Y₂Ni₂In [Cmmm] by DFT (r2SCAN) -> density 6.70 g/cm³, energy above competing phases -37 meV/atom, cohesive energy 4.53 eV/atom, states at Fermi level 0.52 per eV per atom